DFT results

r²SCAN+rVV10 predicts that Pm-3m FeRh(100) on C2/m Ni3Sn4(001) has a separation work of 4.09 J/m2, a shortest nearest-neighbor distance across the interface of 2.62 Å and a contact potential difference (CPD) of -0.09 eV.
r²SCAN+rVV10 predicts that BAs(110) [F-43m]/LaOF(100) [P4/nmm] has a separation work of 0.33 J/m2, a shortest nearest-neighbor distance across the interface of 3.15 Å and a dipole-induced potential shift at the interface of 0.54 eV.
r²SCAN+rVV10 gives NiAs(10-10) [P63/mmc]/In2O3(110) [Ia-3] (remark: this method failed a lab check: work of separation) a separation work of 1.36 J/m2.
r²SCAN+rVV10 gives Sr(001) on Al-ended V2AlC(0001) (211 MAX structure) an ideal work of separation (W_sep) of 1.37 J/m2, a work of adhesion (limited to the metal's work of cohesion) of 0.84 J/m2, an equilibrium contact angle of 0 ° and an interface spacing of 2.79 Å.